When AlPtSc (space group Pnma) is calculated with DFT-PBE, the average volume per atom is 18 Å3/atom. When FeLiCl4 (space group Fdd2) is calculated with a study of an altermagnet's splitting in HSE06 (with r²SCAN+U's k-mesh correction) (remark: from a coarse k-mesh), the HSE06 mean altermagnetic band splitting is 0.039 eV. We ran DFT-PBE on MoNbZrB7 (space group R-3m) and found that its E_form is -0.6 eV/atom. We ran DFT-PBE on PtNi2Fe (space group I-4m2) and found that its ρ is 12.26 g/cc, its E_hull (compound itself excluded from the hull) is -6 meV atom⁻¹, its cohesive energy is 5.15 eV/atom and its electronic density of states at the Fermi level N(EF) is 1.06 per eV per atom. When SiO2N (space group R3) is calculated with G0W0@r²SCAN, the G0W0-corrected r2SCAN minimum direct band gap is 10.49 eV and the direct QP gap minus fundamental QP gap (G_0W_0 from r2SCAN) is 0.12 eV. When MoSiO4 (space group C2/m) is calculated with DFT (r2SCAN), the ρ is 4.96 g/cc and the cohesive energy is 5.93 eV/atom. When PbHgCdO4 (space group Pmc21) is calculated with DFT (r2SCAN), the ρ is 10.03 g/cc, the cohesive energy is 3.12 eV/atom and the electronic density of states at the Fermi level N(EF) is 0.035 per eV per atom. When Ta2Hf3Ge3C (space group I-42m) is calculated with DFT (r2SCAN), the ρ is 12.33 g/cc, the E_hull (compound itself excluded from the hull) is 308 meV atom⁻¹, the cohesive energy is 6.53 eV/atom and the electronic density of states at the Fermi level N(EF) is 0.19 per eV per atom. When AlPO4 (aluminum phosphate) (space group P3_121) is calculated with DFT (r2SCAN), the E_form is -2.8 eV/atom. Experimentally, AlPO4 (phase not stated) has a formation enthalpy of -1733.8 kJ/mol (single crystal, 298 K). When Ba2AgBi (space group Fm-3m) is calculated with DFT (r2SCAN), the ρ is 6.58 g/cc, the E_hull (compound itself excluded from the hull) is 52 meV atom⁻¹ and the cohesive energy is 3.10 eV/atom. When NiCs2GeCl6 (space group Fm-3m) is calculated with r²SCAN+rVV10, the magnetization M is 0.0 μB per atom. When IrK3O2 (space group P4_2/mnm) is calculated with DFT (r2SCAN), the ρ is 4.18 g/cc, the E_hull (compound itself excluded from the hull) is 46 meV atom⁻¹ and the cohesive energy is 3.62 eV/atom. We ran r²SCAN+rVV10 on Hg3Tl2S4 (space group Ibam) and found that its E_form is -0.3 eV/atom. We ran DFT (r2SCAN) on UTiB4 (space group P6/mmm) (remark: the magnetic order is undecided) and found that its max. atomic moment is 0.94 μB, its magnetization is 0.22 T, its modulus of the electron spin polarization P(EF) is 27 % and its magnetic energy difference ΔE = E_other − EFM (lowest-energy other order) is 3 meV per magnetic atom. When InKI2 (space group P4/mmm) is calculated with r²SCAN with spin-orbit coupling, the VBM spin splitting (r2SCAN) is 0.000 meV, the Rashba spin-orbit coupling strength at the top of the valence band in r2SCAN is 0.00 eV Å, the CB-edge spin splitting Δc from r2SCAN is 0.000 meV, the Rashba coupling strength αR at the bottom of the conduction band in r2SCAN is 0.00 eV Å and the valley splitting energy at the top of the valence band with the r2SCAN meta-GGA is 0.000 meV. When Sn2SeS (space group P21/m) is calculated with hybrid DFT (HSE06), the calculated E_gap is 0.8 eV.